DFT results

When the (110) Cu1 Ni2 W1 surface (No. 123) (film 7.5 angstroms in thickness) is calculated with WC, the electronic density of states near the Fermi level (within about 0.2 eV) is 0.714 states/eV per atom.

When the (10-10) As1 Mn1 Nb1 surface (No. 189) (film 22.3 angstroms in thickness) is calculated with HSE06 (remark: not the ground state), the electronic density of states near the Fermi level (within about 0.2 eV) is 0.383 states/eV per atom, the electron spin polarization in an energy window around EF is -5.70 % and the maximum local spin moment is 3.974 μB.